Crystal  Space group  Method  Result
SnP₄O₁₁  No. 64  DFT-r2SCAN  energy above the convex hull 25 meV/atom; cohesive energy per atom 5.12 eV/atom; density 2.80 g cm⁻³; SOC-corrected formation energy -2.113 eV/atom
ZnSn3(P2O7)2  P21/c  DFT-r2SCAN  number of electrons in occupied 3d states per Zn atom 9.9; Zn 3d-band center vs. VBM (occupied states) -6.37 eV; number of electrons in occupied 5s states per Sn atom 1.6; Sn 5s-band center vs. VBM (occupied states) -4.42 eV; number of electrons in occupied 5p states per Sn atom 1.1; Sn 5p-band center vs. VBM (occupied states) -4.50 eV
C12H12CdN12  P-1  r2SCAN+SOC  VB spin splitting 0.00 meV; coefficient α of the SOC-induced valence-band spin splitting 0.00 eV Å; SOC-induced conduction-band spin splitting 0.00 meV; conduction-band spin-splitting coefficient α 0.00 eV Å
C₁₇H₂₁N  No. 2  r2SCAN+rVV10 shifted to the HSE06 gap  refractive index n for 589 nm light polarised at 15° to the c axis 1.62; n(589 nm) at 28° from the a axis 1.75; RI at 589 nm (vibration direction 34° from b) 1.82
NiCoZrMg  No. 216  DFT-r2SCAN  nearest-neighbour Mg–Co distance 2.70 Å; nearest-neighbour Mg–Ni distance 2.70 Å; nearest-neighbour Zr–Co distance 2.70 Å
Bi₃Sn  No. 166  r2SCAN+rVV10  ε_2^inter(3 eV) 6.1; ε_2^inter(5 eV) 2.8
SnCu₂La  No. 194  DFT-r2SCAN  ε_2^inter(0.5 eV) 47; ε_2^inter(0.75 eV) 28; ε_2^inter(1 eV) 18; ε_2^inter(1.25 eV) 11; ε_2^inter(1.5 eV) 13; ε_2^inter(2 eV) 18
Li2Pb3Se4  C2/m  r2SCAN shifted to the HSE06 gap+SOC  long-wavelength refractive index 3.61; clamped-ion dielectric permittivity ε(∞) 13.0; index of refraction at 589 nm 4.33; birefringence in the long-wavelength limit 0.156; optical anisotropy Δn (589 nm) 0.604; photon energy at which the direct absorption coefficient reaches 1 μm⁻¹ 1.23 eV
Np₂CeTl₂Se₆  No. 12  r2SCAN+rVV10  number of electrons in occupied 6s states per Tl atom 1.9; Tl 6s-band center vs. VBM (occupied states) -4.69 eV; number of electrons in occupied 6p states per Tl atom 0.9; number of electrons in occupied 5d states per Ce atom 1.9; number of electrons in occupied 4f states per Ce atom 1.1; Ce 4f-band center vs. VBM (occupied states) -0.67 eV
Hf₃Sc₄O₁₂  No. 1  DFT-HSE06  theoretical minimum direct energy gap 6.05 eV; theoretical energy gap including spin-orbit interaction 5.99 eV; theoretical lowest direct bandgap including spin-orbit interaction 6.04 eV
KMoBr6  C2/c  r2SCAN+U+rVV10  local magnetic moment on Mo 1.27 μB
CdSrRb₂F₆  No. 225  DFT-r2SCAN  mean atomic volume 19.0 Å³ per atom